Simulation summary

crystal & case & functional & remark & surface-normal component of the infrared intensity per cell [km/mol] \\
\hline
otherwise H-covered Si(001)-2×1, with its top layer of Ge & band of the symmetric Ge-B stretch of BH2 bonded to two Ge (one mode per cell) at the reacting site after the step B2H6(g) → BH3* + BH3(g) (at the two atoms of one dimer (bare Ge and bare Ge)), 2.4 nm² cell & rev-vdW-DF2 & not checked against measurements; the product may have lower forms & 0.6 \\